According to DD-PBE0 on HSE06 geometries, Pt on Si's site next to S on Si's site in diamond cubic Si [Fd-3m] (charge 0, spin 1, about C3v symmetry, nucleus: S with 3 Si at 2.32 Å and 1 Pt at 2.42 Å, part of the defect, 2.42 Å from the atom with the most spin) (remark: the ground state is unsure; sensitive to the k-mesh) has a C$_Q$(³³S) of 16.1 MHz and an atomic spin population (Voronoi partitioning) of 0.048 electrons.

At the r2SCAN-D4//ωB97X-D3(BJ) level, the pyridine⁺ + YCl$_3$ + 2 e⁻ channel of gas-phase electron-impact ionization of YCl$_3$(py) (py: pyridine) (remark: not checked against measurements) shows a thermochemical threshold E$_{th}$(0 K) of 10.44 eV.

At the rev-vdW-DF2 level, HI adsorbed on Ni-terminated δ-Ni2Si(100) (axes b < a < c) precovered with 6.7 I per nm² (1.05 nm² cell) shows a net Bader charge of the adsorbate of 0.10 e, an adsorption-induced work function change of 0.01 eV and an upper end of the adsorbate's harmonic vibrational spectrum of 1537 cm⁻¹.

According to r2SCAN ΔSCF, the $\mathrm{V_{O}}$–$\mathrm{Ge_{Y}}$ complex in bixbyite Y$_2$O$_3$ (charge +1, on the Y site with 6 O at 2.25 to 2.33 Å, atom: Y with 5 O at 2.19 to 2.28 Å, 2.4 Å from the defect) (remark: such values missed their lab check, which had only other elements) has an Y 3d core-level shift relative to the same site in the perfect crystal of 0.48 eV, an Y 3d BE shift referenced to the mean over Y sites in the pristine host of 0.45 eV, an initial-state contribution to the Y 3d core-level shift relative to the same site in the perfect crystal of 0.60 eV and a screening contribution to the Y 3d binding-energy shift with respect to the corresponding site in the pristine crystal of -0.12 eV.

According to r²SCAN, N on O's site in rutile GeO2 [P42/mnm] (net spin 0 μB at charge +5 and 1 μB at charge +4, in a metastable form at charge +5) (remark: it has rearranged away from the named sites; the same atoms are lower as another defect; an unsure charge correction; one charge would lose its carrier to a band; such values missed their lab check) has an effective vibrational quantum ħΩ at charge +5 along the generalized coordinate Q between charge states +5 and +4 of 37 meV, a structural relaxation energy of the q = +4 state from the atomic positions of the q = +5 state of 1.59 eV, a dimensionless Huang–Rhys coupling constant S for the defect relaxing in charge state +4 from its charge +5 geometry of 35, an effective vibrational quantum ħΩ at charge +4 along the generalized coordinate Q between charge states +5 and +4 of 40 meV and a 0 K emission peak width (FWHM) for capture of a CBM electron by the +5 charge state of 0.67 eV.

According to LAK on r2SCAN geometries, an O atom (bonded to 3 In and 1 Zn; to 2 In and 1 Zn without the defect; 2.93 Å from the defect) at interstitial H (charge -1; as a hydroxyl; nearest metals Zn at 2.4 Å, In at 2.6 Å, In at 2.9 Å, In at 3.0 Å and In at 3.0 Å) in amorphous In-Zn oxide (In:Zn = 5:1) (remark: such values missed their lab check; a learned potential made the glass; the structure isn't a minimum in HSE06; it may ionize in a larger cell; metals trap two of the electrons, and in HSE06 such forms are almost never as stable as charge +1; includes a lasting rearrangement of the glass) has a ¹⁷O NMR quadrupolar coupling parameter C_Q of 1.72 MHz.

According to HSE06 ΔSCF on r2SCAN+rVV10 geometries, a Mg atom (bonded to 5 C, and to 2 O of the surface) of intact adsorbed MgCp2 on hydroxylated monoclinic ZrO$_2$ ($\bar{1}$11) facet with 4.5 μ-OH groups per nm² (surface concentration Γ = 0.75 nm⁻²) (remark: its lab check passed, but had no case like this; partly dissociated, with a bond stretched by over 18%; its calibration, in a metal, may not carry over; a bond of the surface opens) has a BE(Mg 2p3/2) relative to E$_{vac}$ of the surface prior to adsorption (single-line experimental calibration) of 54.91 eV.

At the HSE06 on r2SCAN geometries level, a Zn atom (neighbours O at 1.87, 1.95, 1.98 and 1.99 Å; nearest metal Zn at 2.59 Å; 2.16 Å from the defect) at an O vacancy with one H 3.8 Å away (charge 0; as H on metal; the missing O was bonded to 2 In and 1 Zn; the metals nearest to the vacant site are Zn at 1.6 Å, Ga at 1.8 Å, Zn at 2.2 Å, Zn at 3.1 Å and In at 3.1 Å) in amorphous multicomponent oxide with In, Ga and Zn cations in a mole ratio of 2:1:2 (remark: a learned potential made the glass; this form is never the stable one in HSE06) shows a spin-up minus spin-down s-electron count in the atomic PAW sphere of -0.002 electrons, an α minus β p-electron population in the atom's PAW sphere of -0.003 electrons and a d spin density integrated over the atom's PAW sphere of 0.003 electrons.

At the r2SCAN+rVV10 level, one Kr atom in non-crystalline Sc$_2$O$_3$ (at one cell's bottleneck, in a ring of 5 Sc and 5 O atoms, centred 1.16 Å from the nearest atom of the undisturbed glass, closest contact Kr to O 2.52 Å) (remark: not checked against measurements; a learned potential made the glass; bonds of the glass change; a lower path may be missing) shows an E$_{TS}$ − E$_{gas}$ for permeation (TS: highest point of the easiest path through the glass, gas: free-gas reference state) of 5.21 eV, an energy barrier for diffusion along the easiest path through the glass (highest point minus lowest-energy site) of 3.99 eV and a ZPE correction to the activation energy of permeation of 0.02 eV.

According to r2SCAN+rVV10//rev-vdW-DF2, the deposition of ZrSi$_2$(s) from ZrBr$_4$(g) and 4/3 Si$_3$H$_8$(g), releasing 2 SiBr$_2$(g) and 16/3 H$_2$(g) (remark: this method missed its lab check, putting depositions too far uphill) has a reaction energy without zero-point or thermal corrections of 3.36 eV, a Gibbs free energy change at 200 °C for gaseous reactants and products each at 1 bar of 0.46 eV, a Gibbs free energy change at 300 °C for gaseous reactants and products each at 1 bar of -0.08 eV and a Gibbs free energy change at 400 °C for gaseous reactants and products each at 1 bar of -0.63 eV.

At the HSE level, the $\mathrm{Te_{As}}$–$\mathrm{As_{Ga}}$ complex in zinc-blende GaAs [F$\bar{4}$3m, No. 216] (charge 0, spin 1/2, about C3v symmetry, nucleus: As with 4 Ga at 2.45 to 2.46 Å, 6.15 Å from the atom with the most spin, mean of 6 alike) shows an atomic spin population (Voronoi partitioning) of 0.006 electrons, a site-projected net spin of s character (PAW sphere) of 0.002 electrons and a net p-electron spin within the atom's projector augmented-wave sphere of 0.001 electrons.

At the DD-PBE0 on HSE06 geometries level, the $\mathrm{Cr_{Al}}$ defect in α-Al$_2$O$_3$ [R$\bar{3}$c, No. 167] (charge -2, spin 5/2, about C3 symmetry, nucleus: Al with 6 O at 1.80 to 2.10 Å, 2.87 Å from the atom with the most spin, mean of 3 alike) (remark: the sign means little, as η is near 1) shows a quadrupole coupling constant C$_Q$(²⁷Al) of -3.41 MHz.